1. CrNbP4O14 in P1, #1, temperature: 600: r²SCAN+U r2SCAN+U BTE 4ph share of heat-carrying phonon scattering at T = 600 K 31.2 %, MFP above which phonons contribute half of κL at 600 K from the Boltzmann transport equation with r²SCAN+U 13.2 nm